Simulation summary

Within r2SCAN, ZnTi6C4 (Cmcm) is found to have a states at the Fermi level per eV per atom of its element (Ti 3d) of 0.54, a states at the Fermi level per eV per atom of its element (Zn 3d) of 0.027 and a states at the Fermi level per eV per atom of its element (C 2p) of 0.061.